Simulation summary

r²SCAN predicts that Al₂IrRh (No. 123) has an electronic density of states at the Fermi level N(EF) of 0.26 per eV per atom. r²SCAN gives Th2C3 (I-43d) an electronic density of states at the Fermi level N(EF) of 0.37 per eV per atom. r²SCAN predicts that AlMn₂Si (No. 47) has an electronic density of states at the Fermi level N(EF) of 0.38 per eV per atom. r²SCAN predicts that NiPtRuTi (No. 47) has an electronic density of states at the Fermi level N(EF) of 0.86 per eV per atom. r²SCAN gives GaRuTaV (No. 216) an electronic density of states at the Fermi level N(EF) of 0.11 per eV per atom. r²SCAN predicts that AlLa₂Ni₂ (No. 65) has an electronic density of states at the Fermi level N(EF) of 0.63 per eV per atom. r²SCAN predicts that Co₂Pd₅Pt₄ (No. 10) has an electronic density of states at the Fermi level N(EF) of 0.94 per eV per atom. r²SCAN gives La4Mg7Si6 (C2/m) an electronic density of states at the Fermi level N(EF) of 0.35 per eV per atom. r²SCAN gives B₂Fe₄MnSi (No. 140) an electronic density of states at the Fermi level N(EF) of 0.49 per eV per atom. r²SCAN gives Au₃Ta (No. 123) an electronic density of states at the Fermi level N(EF) of 0.52 per eV per atom. r²SCAN gives BIn₄N₃Ti₈ (No. 164) an electronic density of states at the Fermi level N(EF) of 0.58 per eV per atom. r²SCAN gives Sc₃Se₂ (No. 166) an electronic density of states at the Fermi level N(EF) of 0.50 per eV per atom. r²SCAN gives Hf₃InTc₂ (No. 123) an electronic density of states at the Fermi level N(EF) of 0.45 per eV per atom. r²SCAN gives AgCuMg₃PtY₃ (No. 174) an electronic density of states at the Fermi level N(EF) of 0.79 per eV per atom. r²SCAN gives Ca2Pt7AlAs3 (I-4m2) an electronic density of states at the Fermi level N(EF) of 0.31 per eV per atom. r²SCAN gives CuGaMg₃RhY₃ (No. 174) an electronic density of states at the Fermi level N(EF) of 0.73 per eV per atom.